First-principles data

Crystal & System & Theory & Remark & Change in the ideal tensile strength from the weaker perfect grain's (that being pulled the same way in its smallest cell) [%] \\
\hline
the Σ3 (55-1)/(117)[1-10] asymmetric tilt grain boundary in fcc Cu & pulled along its normal at 0 K with the lateral lattice held, 53-site bicrystal 2.5 Å across at its narrowest with boundaries 13 Å apart & RPBE & not checked against measurements & -28.9 \\